PBEsol at r2SCAN's lattice run on low quartz (silicon(IV) oxide), (Al_Si + Ge_Si) complex, charge -1, C1 symmetry, local vibrational mode: the only one, mostly of atoms other than the defect's Al, in a phonon gap (remark: its lab check passed, but had no case like this) finished: harm. freq. = 929 1/cm
r2SCAN+rVV10 run on (110)-oriented silicon with hydrogen surface termination outside the reaction site, band of the umbrella of SiH3 bonded to Si (one mode per cell) at the reacting site after the step Si2H6(g) → Si2H5* + H* (at two bonded surface atoms (bare Si and bare Si)), 1.3 nm² cell (remark: the product may have lower forms) finished: harm. freq. = 866 1/cm, harmonic vibrational frequency upon H-to-D isotopic substitution = 640 1/cm